Computed values

- In3P2Sb (space group No. 119): SevenNet-0 (machine-learned potential) Γ-point frequency of the computational cell's topmost phonon branch 298.1 1/cm
- BaSrYTaO6 (space group I-4): GGA-PBEsol Γ-point frequency of the computational cell's topmost phonon branch 802.8 1/cm
- Ge3Ta5Ti (space group No. 146): PET-OMat-S (machine-learned potential) Γ-point frequency of the computational cell's topmost phonon branch 267.7 1/cm
- NNi2O3Pr2 (space group No. 69): SevenNet-l3i5 (machine-learned potential) (remark: doubtful: it relaxed to a cell whose proportions differ from the given one's by over 8%) Γ-point frequency of the computational cell's topmost phonon branch 801.2 1/cm
- AsAu2Cs (space group No. 63): N12 Γ-point frequency of the computational cell's topmost phonon branch 259.0 1/cm
- Al4BN4P (space group Cm): PET-OMat-S (machine-learned potential) Γ-point frequency of the computational cell's topmost phonon branch 865.6 1/cm
- C14N2H6SeS (space group No. 1): rVV10 Γ-point frequency of the computational cell's topmost phonon branch 3130 1/cm, enthalpy of mixing ΔH_mix from the P1 end members C7NH3S and C7NH3Se 0.385 meV/atom
- Al3In5P2Sb6 (space group No. 6): PET-OMat-S (machine-learned potential) Γ-point frequency of the computational cell's topmost phonon branch 386.6 1/cm, enthalpy of mixing ΔH_mix from the R3m end members Al4PSb3 and In4PSb3 11.54 meV/atom
- AgAl3Ca3Mg2Tl6 (space group No. 22): SevenNet-l3i5 (machine-learned potential) (remark: doubtful: it relaxed to a cell whose proportions differ from the given one's by over 8%) Γ-point frequency of the computational cell's topmost phonon branch 233.8 1/cm
- N8SiSn5 (space group No. 6): MACE-MPA-0 (machine-learned potential) Γ-point frequency of the computational cell's topmost phonon branch 796.8 1/cm, enthalpy of mixing ΔH_mix from the P63/m end members Si3N4 and Sn3N4 52.98 meV/atom
- Bi2O8SiSr (space group No. 147): r²SCAN Γ-point frequency of the computational cell's topmost phonon branch 746.9 1/cm
- Ba4S12SnTe3 (space group No. 6): PET-OMat-S (machine-learned potential) Γ-point frequency of the computational cell's topmost phonon branch 354.0 1/cm